Calculated properties

[LAK on r²SCAN geometries] P6₃mc phase of GaN with 1.39% of its nitrogen atoms replaced by germanium (6.1×10²⁰ cm⁻³), periodic neutral impurities, r2SCAN lattice of the undoped host, spin-orbit coupling neglected (remark: not checked against measurements): computed mean energy of the second-lowest minority-spin Ge p level in the gap (above the valence band edge) = 1.24 eV, computed bottom of the second-lowest minority-spin Ge p level in the gap (above the valence band edge) = 1.17 eV, computed top of the second-lowest minority-spin Ge p level in the gap (above the valence band edge) = 1.31 eV, filling of the second-lowest minority-spin Ge p level in the gap = 50 %, share on Ge of the second-lowest minority-spin Ge p level in the gap = 31 %